Calculated properties

| crystal | case | functional | remark | result |
|---|---|---|---|---|
| clean GaN(10-10) surface with an adsorbed Mg_4 cluster | lowest form found, unreacted with the surface | r²SCAN+rVV10 | this method missed its lab check | energy per atom relative to the bulk metal -0.08 eV; binding energy per atom against free atoms (positive if bound) 1.90 eV; energy to split into adsorbed clusters of 2 and 2 atoms 0.17 eV |
| clean RuAl(110) surface with an adsorbed Pd_4 cluster | lowest form found, unreacted with the surface | r²SCAN+rVV10 | this method missed its lab check; the program warned about an electronic state; the slab's magnetism may be an artefact; this method wrongly makes the bulk metal magnetic | energy per atom relative to the bulk metal 0.04 eV |
| a 3-atom Pd cluster on TiN(111), with a full layer of O in the places of the next N | lowest form found, unreacted with the surface | RPBE | the same calculation in r2SCAN+rVV10 missed its lab check; this method wrongly makes the bulk metal magnetic; an idealized termination | energy per atom relative to the bulk metal 1.83 eV |
| a 6-atom Mg cluster on Si(100)-(2×1), with one H on each dimer atom | lowest form found, unreacted with the surface | r²SCAN+rVV10 | this method missed its lab check; a larger cell may hold a lower, longer shape; rests on an intact structure that is metastable against reacting with the surface | energy per atom relative to the bulk metal 1.14 eV; binding energy per atom against free atoms (positive if bound) 0.68 eV |
| Ni_6 cluster supported on a MoTe2 monolayer | lowest form found, unreacted with the surface | DFT-PBEsol | the same calculation in r2SCAN+rVV10 missed its lab check; an atom lies within the surface; rests on an intact structure that is metastable against reacting with the surface | energy per atom relative to the bulk metal 1.44 eV; binding energy per atom against free atoms (positive if bound) 4.01 eV; energy to split into adsorbed clusters of 4 and 2 atoms -1.97 eV |
| clean IrO2(110) surface with an adsorbed W_5 cluster | lowest form found, unreacted with the surface | DFT-PBEsol | the same calculation in r2SCAN+rVV10 missed its lab check; rests on an intact structure that is metastable against reacting with the surface; the thin slab distorts | energy per atom relative to the bulk metal 1.26 eV; binding energy per atom against free atoms (positive if bound) 7.88 eV; energy to split into adsorbed clusters of 3 and 2 atoms 0.53 eV |
| Co_2/β-Si3N4(10-10), NH2 density 4.5 nm⁻², NH density 4.5 nm⁻² | lowest form found, unreacted with the surface | r²SCAN+rVV10 | this method missed its lab check; may include a change of the surface itself; the reference is hcp Co, though this method puts fcc lower | energy per atom relative to the bulk metal 2.81 eV |